First-principles data

- LuSi2NbO8 (I-4m2, #119): WC electron effective mass m* 2.10 m_0
- Sc3In2AlN6 (C2/m, #12): revPBE electron effective mass m* 0.53 m_0